According to r²SCAN, Mn-doped Σ13 (510)[001] symmetric tilt grain boundary in fcc Cu (substitutional at a Cu site 3.5 Å from the GB plane, one solute per 0.98 nm²) (remark: this method missed its lab check) has a segregation energy relative to a substitutional site in bulk Cu (negative = favorable segregation) of -0.02 eV.